Calculated properties

Formula & Symmetry & System & Method & Remark & Result \\
\hline
BiGaO3 & Pcca & (001) face, 9.9 Å thick & DFT-HSE06 & - & surface energy γ 1.33 J m⁻² \\
ScNiPt4 & Cmmm & - & DFT-r2SCAN & doubtful: the cell and its end members may not have kept one structure & formation energy referenced to the P6/mmm phases of ScNi5 and ScPt5 -85.05 meV/atom \\
MoRu4Co & P-6m2 & - & PET-OMat-S (machine-learned potential) & - & K0 255 GPa \\
Ba2SbH & P4/nmm & - & DFT-HSE06 & - & me* 0.25 m_e \\